Computed values

[DFT-PBEsol] AuLiMg2 in #225, (1+1) SL: formation energy = -0.48 eV/atom
[MACE-MPA-0 (machine-learned potential)] VTe2, sheet (remark: doubtful: it includes the strain energy of another functional's geometry): formation energy = -0.34 eV/atom
[SCAN] AgCuAl in I4mm (remark: doubtful: it includes the strain energy of another functional's geometry): formation energy = -0.17 eV/atom
[DFT-PBEsol] Hg2PbGeO6 in R-3, 1 + 1 superlattice: formation energy = -0.89 eV/atom
[DFT-r2SCAN] Mo2Ta2CN in #10: formation energy = -0.52 eV/atom
[PET-OMat-S (machine-learned potential)] NiCoFe in #26, (2+2) SL: formation energy = 0.02 eV/atom
[DFT-PBE] ZrHfCN in #156: formation energy = -1.21 eV/atom
[DFT-PBE] GaSbAl2N2As2 in P3m1, 1 + 1 superlattice: formation energy = -0.02 eV/atom
[DFT-PBEsol] SnCsIClBr in #47, (3+3) SL: formation energy = -1.30 eV/atom
[MACE-MPA-0 (machine-learned potential)] PbSnP2 in #10, (1+1) SL: formation energy = 0.04 eV/atom
[DFT-PBE] AuSnAl6 in #129, (2+2) SL (remark: doubtful: it includes the strain energy of another functional's geometry): formation energy = 0.03 eV/atom
[DFT-PBEsol] Al2ScLaO6 in #123, (1+1) SL: formation energy = -3.21 eV/atom